Simulation summary

Task: estimate the DFT (r2SCAN) result for Cl substituting for Ir at the IrAl(110)/Ta-terminated WC-type TaN(0001) coincidence interface (one solute per 1.14 nm² of interface, lattice-matched at 9:16 surface cells with a 5.9° twist, mismatch strain of -0.4% and -4.2% taken up by TaN) (remark: not checked against measurements; an idealized interface, with no sites tried inside the TaN; the host has moments that may be an artifact; the conductor would break within itself first).
Answer: surface segregation energy of a substitutional solute from bulk IrAl onto the IrAl fracture surface (< 0 when bound) -5.30 eV